Calculated properties

revPBE gives a neutral silicon antisite on the germanium site (SiGe) (site 4 of 6) in SiGe in #8 (supercell of 36 atoms, under silicon-rich conditions) (remark: doubtful: it includes the strain energy of another functional's geometry) a ΔEf of 0.0 eV.
PW91 gives a neutral Zn vacancy in a sheet of ZnIn2S4 (28-atom cell, from the pure elements) (remark: doubtful) a ΔEf of 3.6 eV.
PET-OMat-S+D3(BJ) (machine-learned potential) gives a neutral Sn vacancy in a sheet of SnSe2 (under +0.5% of biaxial strain in its plane, 36-atom cell, Se-rich) a ΔEf of 2.5 eV.
r²SCAN predicts that a neutral O vacancy (3-fold site) in fergusonite YNbO4 in C2/c (24-atom cell, from the pure elements) has a ΔEf of 6.4 eV.